Computed values

* the gas-phase dissociation ZnEt2(NHMe2) → ZnEt2 + HNMe2: B2GP-PLYP-D3(BJ)//ωB97X-D3(BJ) (remark: not checked against measurements) bond dissociation energy at 0 K 0.45 eV
* gas-phase dissociative ionization e⁻ + Et2S → CH3CH2SCH2⁺ + CH3 + 2 e⁻, parent molecule: diethyl sulfide: ωB97M-V//ωB97X-D3(BJ) (remark: not checked against measurements) thermochemical threshold Eth(0 K) 10.26 eV